Calculated properties

We ran DD-PBE0 on CsRbK2Au2P2 (Pm) and found that its theoretical band gap is 1.70 eV.

When cubic BAs (F-43m) is calculated with TASK, the theoretical band gap is 1.59 eV. In the lab, it shows a band gap of 1.82 eV (zincblende).